Computed values

crystal & system & method & initial-state Zr-Cl bond length for the ligand that is lost [Å] & total Wiberg-Mayer bond order to the leaving ligand & compliance-based force constant of the bond that breaks [N/m] & q_Bader(leaving ligand) in the reactant [e] & D_e (frozen fragment geometries) [kJ/mol] \\
\hline
gas-phase reaction ZrCl3(Me-amd) → ZrCl2(Me-amd) + Cl & Me-amd: N,N'-dimethylacetamidinato & PBE0-D3(BJ) & 2.375 & 0.91 & 194 & -0.65 & 509 \\
gas-phase reaction ZrCl4 → ZrCl3 + Cl & - & PBE0-D3(BJ) & 2.316 & 1.06 & 249 & -0.59 & 502 \\
gas-phase reaction ZrCl3(OEt) → ZrCl2(OEt) + Cl & - & PBE0-D3(BJ) & 2.344 & 0.98 & 229 & -0.64 & 514 \\